Simulation summary

crystal  space group  case  method  remark  result
monoclinic hafnium dioxide  -  H_i–Ti_Hf complex, charge 0, spin 1/2, about C1 symmetry, nucleus: Ti with 7 O at 2.08 to 2.20 Å and 1 H at 2.20 Å, part of the defect and with the most spin  DD-PBE0 on HSE06 geometries  transition-metal guests' couplings missed their lab check; much of the isotropic part may be the PAW potential's error; the orbital term is left out, and may be large  ⁴⁷Ti isotropic hyperfine coupling constant 43.7 MHz
bare Si(100), with buckled dimers (p(2×2))  -  C atom (bonded to 3 H and N; one of 8 alike) of intact adsorbed Sn(NMe2)4, coverage 0.85 per nm²  HSE06 ΔSCF on r2SCAN+rVV10 geometries  its lab check passed, but had no case like this; at best metastable, as a reacted form is lower  C 1s binding energy (referenced to the vacuum level of the adsorbate-free surface, calibrated to one measured line) 290.27 eV
a-Si3N4 surface bearing 4.3 NH2 groups and 4.3 NH groups per nm²  -  bis(ethylcyclopentadienyl)ruthenium adsorbed on a full inhibitor layer of butanoic acid (bound by nPrCOOH + NH2* → C4H7O2* + NH3; 4.3 per nm²), lateral cell area 1.16 nm², under 10 Pa of gas  transition-state theory on HSE06-D3(BJ)//r2SCAN+rVV10  not checked against measurements; one patch of a glass that a learned potential made; the slab has a lower form; with estimated vibrations  base-10 logarithm of the equilibrium fractional coverage of the intact adsorbate at 250 °C, without reactions -7.4
the gas-phase reaction TeH(NHtBu) → TeH + NHtBu  -  -  ωB97M-V//PBE0-D3(BJ)  not checked against measurements; spin-orbit coupling is treated only roughly  bond strength as the dissociation enthalpy at T = 298 K 189.2 kJ/mol; Gibbs energy change on reaction at 298 K and 1 bar 142 kJ/mol; Gibbs energy change on reaction at 500 K and 1 bar 109 kJ/mol; Gibbs energy change on reaction at 700 K and 1 bar 77 kJ/mol
reaction of MoO2(OH)–OMoO2OH (model compound for MoO3) with HF and the H3O⁺ ion that cleaves the Mo–O linkage in water  -  with 3 extra waters treated explicitly, 1 mol L⁻¹ preassembled etchant, metal first coordinates the incoming group  ωB97M-V/C-PCM//B3LYP-D4  this method missed its lab check; rough, as its top isn't a saddle; B3LYP-D4 and ωB97M-V disagree, so the saddle may be misplaced; the metal has fewer neighbors than in many solids, so may react far more easily than its film; the metal may hold too few waters; ωB97M-V's barriers on metals are below measured ones; forms with a further bridge, which can be much lower, were left out  Gibbs free energy of activation ΔG‡ at 25 °C for the greatest climb from the reactants or any previously reached minimum 56.9 kJ/mol; log10 of the Eyring rate constant per bond (s⁻¹) at 25 °C and 1 M preassociated etchant 2.8
aqueous oxidation of the Ge-Ge bond of Ge(SiH3)2(OH)-GeH3 (a cluster model of SiGe) by HO2⁻  -  3 extra explicit waters, c(etchant) = 1 mol/L, oxidation in one step  ωB97M-V/C-PCM//B3LYP-D4  this method missed its lab check; ωB97M-V's barriers for Ge and SiGe are far above those from measured etch rates  Gibbs free energy of activation ΔG‡ at 25 °C for the greatest climb from the reactants or any previously reached minimum 68.0 kJ/mol; log10(k_Eyring/s⁻¹) per bond at 25 °C with 1 mol/L etchant 0.9
amorphous Ta2O5 with 4.7 OH per nm²  -  reaction Mo(CO)6 → Mo(CO)5* + CO, 1.27 nm² cell, gas at 10 Pa  transition-state theory on HSE06-D3(BJ)//r2SCAN+rVV10  r2SCAN+rVV10 missed its lab check on sticking probabilities; one patch of a glass that a learned potential made; the slab has a lower form  lg(r_net / s⁻¹) per site, competing pathways excluded, T = 150 °C -4.6; lg(r_net / s⁻¹) per site, competing pathways excluded, T = 250 °C -3.8; lg(r_net / s⁻¹) per site, competing pathways excluded, T = 350 °C -3.2; lg(r_net / s⁻¹) per site, competing pathways excluded, T = 450 °C -2.8
elementary step SiBrN(CH3)2* + * → N(CH3)2* + SiBr* on Si-terminated NbSi2(10-12)  -  -  harmonic transition-state theory on rev-vdW-DF2  this method missed its lab check on barriers  lg(k_fwd/s⁻¹) at 200 °C 9.2; lg(k_fwd/s⁻¹) at 300 °C 10.0; lg(k_fwd/s⁻¹) at 400 °C 10.5; 300 °C reverse rate constant per site at unit coverages, log10(k/s⁻¹) 6.8
hydroxylated monoclinic ZrO2(-111), with 4.5 bridging OH per nm²  -  surface O atom (bonded to H and Zr; accepting an H bond from O; 0.8 Å above the adsorbate-free surface's top heavy atom) beside intact adsorbed iPrOH, coverage 0.75 per nm²  r2SCAN ΔSCF on r2SCAN+rVV10 geometries  its lab check passed, but had no case like this; a bond of the surface opens  O 1s binding energy (referenced to the vacuum level of the adsorbate-free surface, calibrated to one measured line) 535.81 eV; O 1s BE shift from the substrate signal 1.15 eV; initial-state contribution to the O 1s core-level shift relative to the substrate peak -0.09 eV; final-state contribution to the O 1s core-level shift relative to the substrate peak 1.24 eV
F-loss channel forming RhCl2⁻ in DEA to gaseous RhFCl2  -  -  B2GP-PLYP-D3(BJ)//ωB97X-D3(BJ)  not checked against measurements  0 K thermochemical threshold energy -0.54 eV
formation of the SiF2⁺/SH⁻ ion pair in electron collisions with free SiF2(SH) molecules  -  -  CCSD(T)//ωB97X-D3(BJ)  not checked against measurements  0 K thermochemical threshold energy 10.24 eV
RuO4 adsorbed on the bare a-InGaZnO4 surface (a = amorphous)  -  not dissociated, surface concentration 0.86E14 cm-2  RPBE-D3//r2SCAN+rVV10  not checked against measurements; one small patch, and a learned potential made the glass  E_ads (negative for stable adsorption) -0.33 eV
amorphous HfSiO4  -  one Kr atom, at one cell's lowest site, centred 2.59 Å from the nearest atom of the undisturbed glass, closest contact Kr to O 2.82 Å, at rest  r2SCAN+rVV10  a learned potential made the glass  net atomic charge on Kr (Bader) 0.02 e; greatest distance moved by any atom of the glass 0.26 Å; energy cost of deforming the glass 0.14 eV
bare Ru(0001) surface  -  surface Ru atom (bonded to 9 Ru, and to Hf and Br of the adsorbate; level with the adsorbate-free surface's top heavy atom; one of 4 alike) beside intact adsorbed HfBr4, coverage 0.99 × 10¹⁴ cm⁻²  r2SCAN+rVV10  -  shortest Ru–Ru bond length 2.59 Å; maximum Ru–Ru bond length 2.84 Å; substrate–adsorbate bond distance d(Ru–Hf) 2.54 Å; substrate–adsorbate bond distance d(Ru–Br) 2.66 Å
Cl in place of one Si atom in the top plane of the Ni/Si-terminated NiSi(010) surface  -  axes b < a < c, Cl relaxes off the site  BEEF-vdW on rescaled rev-vdW-DF2 geometries  the same calculation in rev-vdW-DF2 missed its lab check on pure metals  Cl-for-Si substitutional energy with μ(Cl) = E(HCl, gas) − ½E(H2, gas) and μ(Si) = E(solid Si) per atom -0.63 eV; segregation energy relative to the equivalent site 5.0 Å below the surface (negative if this site is favored) -3.84 eV
amorphous Si40O70 cell representing SiOₓ at x = 1.75  -  reaction Si-Si + HF → Si-F + H-Si of one molecule with one Si-Si bond, lowest obtained in a survey of bonds of the same type  r2SCAN on r2SCAN+rVV10 geometries  the same calculation in r2SCAN+rVV10 missed its lab check on reaction energies; the glass is a bond-switching model  reaction energy relative to the gas-phase molecule and the pristine glass (negative = exothermic) -1.85 eV
hydroxylated β-Ga2O3(010) surface with 5.8 terminal and 5.8 bridging OH groups per nm²  -  surface O atom (bonded to H and Ga, and to Mo of the adsorbate; 0.4 Å below the adsorbate-free surface's top heavy atom; one of 2 alike) beside the adsorbed product of the step O-H* + MoO2Cl2 → O-MoO2Cl* + HCl, coverage 0.73 × 10¹⁴ cm⁻²  r2SCAN+rVV10  the product may have lower forms  d(O–H) 0.96 Å; d(O–Ga) 1.91 Å; substrate–adsorbate bond distance d(O–Mo) 2.28 Å
alpha-AlF3 (01-12) slab with one surplus AlF3 formula unit on the surface  -  ligand transfer F* + SiCl4 → Cl* + SiFCl3, which hands Cl to the added Al atom (originally bonded to 5 F; already with 1 Cl in place of as many F), 1.92 nm^2 surface supercell  rev-vdW-DF2//r2SCAN+rVV10  r2SCAN+rVV10 missed its lab check on barriers; a lower path may exist; the barrier may be largely the molecule's release from another site  intrinsic activation energy (relative to the adsorbed reactant) 1.17 eV; energy of the TS referenced to the separated reactants 0.69 eV; activation energy of the reverse reaction, measured from the adsorbed products 1.49 eV; maximum energy climb along the path through desorption, from any state to a later one 1.17 eV
intermediate in the aqueous cleavage of the Si-H bond of Si(SiH3)(PH2)(OH)-H (a cluster model of silicon with phosphorus) by water  -  3 further explicit waters, in pure water, associative path; at this point: adduct  ωB97M-V/SMD//B3LYP-D4  -  Si-H Wiberg bond order (bond to the leaving group) 0.86; IAO partial charge of the central Si 1.01 e; net atomic charge of the leaving H from IAO population analysis -0.20 e
(101) surface of α-cristobalite SiO2 with a single-silanol density of 4.9 nm⁻²  -  etch step (*CH2)(*O)2SiF + H2O(g) → (*CH2)(*O)SiF(OH) + *OH (H2O breaking the Si-O back bond; CH2 in place of one of the site's O neighbours), supercell cross-section 1.63 nm²  r2SCAN+rVV10  -  calculated E_g of the thin slab before reaction, surface states included 6.70 eV; calculated E_g of the thin slab at the TS, surface states included 6.18 eV; calculated bandgap of the thin slab with surface states in the adsorbed-product configuration 6.53 eV
wz-Ga0.75Sc0.25N with a cation-site Gd concentration of 4.17%  -  0 GPa, one Ga34Sc12Gd2N48 quasirandom supercell, spatially uniform +P to −P switching through P6_3/mmc  r²SCAN  the same calculation in r2SCAN+rVV10 missed its lab check; real films switch at far lower fields  ideal coercive field from the steepest point of the switching energy profile, forward 24.9 MV/cm; intrinsic coercive field for backward switching, from the steepest slope of the energy path 24.8 MV/cm
amorphous mixed oxide of indium, gallium and zinc in the atomic proportions 1:3:6  -  O atom (bonded to 1 In, 1 Ga and 2 Zn; 3.43 Å from the defect) at interstitial H (charge -1; as a hydroxyl; nearest metals Zn at 2.4 Å, Zn at 2.4 Å, Zn at 2.6 Å, Zn at 2.7 Å and In at 2.7 Å)  r²SCAN  such values missed their lab check; a learned potential made the glass; it may ionize in a larger cell; metals trap two of the electrons, and in HSE06 such forms are almost never as stable as charge +1  C_Q(¹⁷O) -2.04 MHz; quadrupolar asymmetry 0.67
Ta (tantalum metal)  No. 229  O atoms randomly occupying interstitial sites, c = 6.0/100 per lattice site  GGA-PBEsol  -  root mean square deviation (RMSD) of atomic positions from the lattice sites 0.15 Å; largest principal strain against the perfect crystal at equal volume (in any cell, uncertain by up to 2 points) 0.7 %; average number of tantalum atoms coordinating an interstitial 6
Sn-substitutional Bi in freestanding ML 1T-SnS2  -  -  rev-vdW-DF2  a lower bound, as the guest's own compounds aren't counted; not checked against measurements  neutral defect formation energy under Sn-rich conditions, with μ_Bi referenced to solid Bi 1.31 eV; neutral defect formation energy under S-rich conditions, with μ_Bi referenced to solid Bi 0.20 eV
amorphous mixed oxide of indium, gallium and zinc in the atomic proportions 1:2:1  -  Zn atom (neighbours O at 1.94, 1.97, 2.01 and 2.05 Å; nearest metal In at 2.96 Å; 4.78 Å from the defect) at an O vacancy holding two H (charge +1; as H2; the missing O was bonded to 1 In, 1 Ga and 1 Zn; nearest metals Ga at 2.0 Å, Zn at 2.0 Å, In at 2.9 Å, Ga at 3.1 Å and Ga at 3.2 Å)  r²SCAN  not checked against measurements; a learned potential made the glass; the isotropic part lacks core polarization; this form is never the stable one in HSE06  ⁶⁷Zn isotropic hf coupling 12.7 MHz; ⁶⁷Zn hyperfine principal value (smallest in magnitude) 11.9 MHz; principal ⁶⁷Zn hyperfine coupling constant of intermediate magnitude 12.3 MHz; zinc-67 principal hyperfine parameter A of largest magnitude 13.8 MHz
Si2N2O (disilicon dinitride oxide)  No. 36  H_i–V_N complex, lowest-energy configuration for each charge state  HSE  not checked against measurements  relaxation volume (charge state -2, electron reservoir at the VBM) 3.7 Å^3; relaxation volume in charge state -2 with the Fermi level at the conduction band minimum -14.8 Å^3; dΔE_f/dε for (001) in-plane biaxial strain (positive in tension), q = -2, ε_F = 0 at the VBM 26 meV/%; formation energy change per unit tensile strain under [100] uniaxial stress, q = -2, E_F at the valence band maximum -121 meV/%
Co substituting for Al at the (211) twin boundary in θ-CuAl2  -  boundary loaded with 1.36 solute atoms per nm²  LDA  may include another fault beside the boundary; the functionals differ on the solute's moment  magnetic moment of the Co solute 0.00 μB
amorphous Al2O3 with 7.2 OH per nm²  -  reaction O-H* + Ru(EtCp)(dmpd) → O-Ru(dmpd)* + EtCpH (Ru(EtCp)(dmpd) = (2,4-dimethylpentadienyl)(ethylcyclopentadienyl)ruthenium), 1.11 nm² cell  optB88-vdW//r2SCAN+rVV10  not checked against measurements; one patch of a glass that a learned potential made; the slab has a lower form  final-state energy with products adsorbed, relative to reactants at infinite separation -0.13 eV; reaction energy to the fully separated products, referenced to the separated reactants 1.23 eV; energy required to desorb the gaseous product 1.36 eV
C  Fd-3m  -  PBEsol (partly with r2SCAN force constants)  -  upper frequency limit of the phonon spectrum 39.8 THz; direction-averaged v_ST 11.8 km s⁻¹; speed of sound of the fast TA branch averaged over all directions 12.5 km s⁻¹; longitudinal speed of sound v_L averaged over all directions 18.1 km s⁻¹
bimolecular gas-phase insertion step SiF2 + Zn(CH3)2 → Zn(SiF2CH3)(CH3)  -  -  transition-state theory with Eckart tunneling on r2SCAN-D4//ωB97X-D3(BJ)  the same calculation in ωB97M-V missed its lab check on rates; may be far slower at low pressure  log10 of the bimolecular rate constant in cm³/(molecule·s) at 100 °C (high-pressure limit) -11.3; log10 of the bimolecular rate constant in cm³/(molecule·s) at 200 °C (high-pressure limit) -11.8; log10 of the bimolecular rate constant in cm³/(molecule·s) at 300 °C (high-pressure limit) -12.2; log10 of the bimolecular rate constant in cm³/(molecule·s) at 400 °C (high-pressure limit) -12.4
first activated complex formed when an aqueous HF2⁻ ion breaks the germanium–silicon bond of the SiGe model compound Ge(GeH3)2(OH)-SiH3  -  3 further explicit waters, etchant at 1 mol/L, direct path with no adduct; at this point: Ge-F forms and Ge-Si breaks  ωB97M-V/SMD//B3LYP-D4  -  Ge-Si Wiberg bond order (bond to the leaving group) 0.22; IAO partial charge of the central Ge 0.87 e; net atomic charge of the leaving Si from IAO population analysis -0.24 e; Wiberg bond index of the forming Ge–F bond 0.48
HfZrO4 (hafnium zirconate)  No. 7  point defect H_i, polar orthorhombic phase, Hf and Zr in alternate (001) planes, charge -1, atom: O with 2 Hf at 2.07 to 2.26 Å, 2 Zr at 2.13 to 2.49 Å and 2 O at 2.52 Å, 2.1 Å from the defect  PBEsol ΔSCF on r2SCAN geometries  such values missed their lab check  O 1s BE shift referenced to the same crystallographic site in the pristine host -0.14 eV; O 1s XPS chemical shift vs. the mean of all oxygen sites in the defect-free crystal -0.37 eV